Calculated properties

Q: What does DFT (r2SCAN) give for trigonal Ca₃Mg₂Cu₂As₄(101̄1) (P3̄m1, no. 164) (outermost layer As, subsurface Ca)?
A: The outward relaxation of surface As atoms relative to the slab center is -0.24 Å.

Task: estimate the DFT (r2SCAN) result for cubic NpAl₂(1 1 0) (Fd3̄m, no. 227) (outermost layer a half layer of Al, subsurface NpAl).
Answer: outward relaxation of surface Al atoms relative to the slab center -0.17 Å

Task: estimate the DFT (r2SCAN) result for tetragonal LaOs₂Si₂(1 0 1) (I4/mmm, no. 139) (outermost layer Si, subsurface Os).
Answer: outward relaxation of surface Si atoms relative to the slab center 0.06 Å

Q: What does DFT (r2SCAN) give for the (011) surface of Ag2PdO2 (Immm) (ending in Ag over O)?
A: The outward relaxation of surface Ag atoms relative to the slab center is -0.51 Å.

Q: What does DFT (r2SCAN) give for the (111) surface of delta-Ti3Hg (Pm-3m) (ending in Ti3Hg over Ti3Hg)?
A: The outward relaxation of surface Ti atoms relative to the slab center is -0.06 Å and the outward relaxation of surface Hg atoms relative to the slab center is 0.02 Å.

Q: What does DFT (r2SCAN) give for the (001) surface of EuNiSi2 (Cmcm) (ending in EuNiSi2 over EuNiSi2)?
A: The outward relaxation of surface Si atoms relative to the slab center is -0.02 Å, the outward relaxation of surface Eu atoms relative to the slab center is 0.18 Å and the outward relaxation of surface Ni atoms relative to the slab center is -0.02 Å.

Task: estimate the DFT (r2SCAN) result for monoclinic ScVO₂(SeO₃)₂(0 0 1) (P2₁/c, no. 14) (outermost layer O₂Se, subsurface O).
Answer: outward relaxation of surface Se atoms relative to the slab center 0.03 Å

Task: estimate the DFT (r2SCAN) result for monoclinic CsSbO₂(1 1 0) (C2/c, no. 15) (outermost layer Cs, subsurface O).
Answer: outward relaxation of surface Cs atoms relative to the slab center -0.13 Å

Task: estimate the DFT (r2SCAN) result for monoclinic Cu₂ZnSiTeS₃(0 1 0) (Cm, no. 8) (outermost layer S, subsurface Cu).
Answer: outward relaxation of surface S atoms relative to the slab center 0.08 Å

Task: estimate the DFT (r2SCAN) result for monoclinic VP₄(1 1 0) (C2/c, no. 15) (outermost layer a half layer of P, subsurface P).
Answer: outward relaxation of surface P atoms relative to the slab center -0.64 Å

Q: What does DFT (r2SCAN) give for the (010) surface of AgCuS (Pnma) (ending in AgCuS over AgCuS)?
A: The outward relaxation of surface Ag atoms relative to the slab center is -0.10 Å, the outward relaxation of surface Cu atoms relative to the slab center is -0.67 Å and the outward relaxation of surface S atoms relative to the slab center is 0.37 Å.

Task: estimate the DFT (r2SCAN) result for double perovskite Ca₃WO₆(0 1 0) (outermost layer O, subsurface O and CaO).
Answer: outward relaxation of surface O atoms relative to the slab center -0.17 Å

Task: estimate the r²SCAN+U result for trigonal FePtSbO₆(101̄0) (P3̄1c, no. 163) (outermost layer PtO₂ (out of PtSbO₄), subsurface SbO₂ (out of PtSbO₄) and Fe₂O₄).
Answer: outward relaxation of surface O atoms relative to the slab center -0.13 Å and outward relaxation of surface Pt atoms relative to the slab center -0.20 Å

Task: estimate the DFT (r2SCAN) result for hexagonal Hf₂TlC(101̄0) (P6₃/mmc, no. 194) (outermost layer Tl (out of Hf₂Tl), subsurface 2 Hf (out of Hf₂Tl) and 2 C).
Answer: outward relaxation of surface Tl atoms relative to the slab center -0.02 Å

Task: estimate the DFT (r2SCAN) result for monoclinic EuAl₃(BO₃)₄(1 0 0) (C2, no. 5) (outermost layer O, subsurface a half layer of O, AlB, a half layer of O and O).
Answer: outward relaxation of surface O atoms relative to the slab center 0.06 Å

Task: estimate the DFT (r2SCAN) result for the (010) surface of Cr2B3 (Cmcm) (ending in Cr over B).
Answer: outward relaxation of surface Cr atoms relative to the slab center -0.13 Å